Simulation summary

formula & space group & case & theory & result \\
\hline
hexagonal MoMg$_2$N$_2$Cl & P-6m2, No. 187 & - & PW91 & density of states within about 0.2 eV of the Fermi level 0.432 states/eV per atom \\
rhombohedral indium gallium arsenide In$_4$Ga$_3$As$_7$ & R3m, No. 160 & (0001) biaxial strain, ε = -2% & SevenNet-l3i5+D3(BJ) (machine-learned potential) & energy relative to the unstrained cell 6.930 meV/atom; mean in-plane stress, positive in tension -2.157 GPa \\
Sn2GeSe6 & - & sheet, +6% biaxial strain in its plane & PBEsol & lowest optical phonon at the zone centre (negative if imaginary) 57.95 cm⁻¹ \\
elemental ruthenium (Ru) & - & (10-10) biaxial strain, ε = -1.6% & RPBE & density of states within about 0.2 eV of the Fermi level 0.797 states/eV per atom; mean Fermi velocity 6.809 10⁵ m/s \\